DFT results

## LaAsS$_{2}$ (Cm, monoclinic)
r²SCAN results
bulk modulus: 24 GPa

## Cu$_{2}$Sc$_{2}$STe$_{3}$ (C2, monoclinic), +0.5% biaxial strain in the (100) plane
r2SCAN+D3(BJ) results
computed band gap: 0.00 eV

## Mg$_{2}$YNbO$_{6}$ (R3, rhombohedral)
r2SCAN+rVV10 results
computed band gap: 4.27 eV

## V$_{3}$Mo (Immm, orthorhombic)
LDA results
computed band gap: 0.00 eV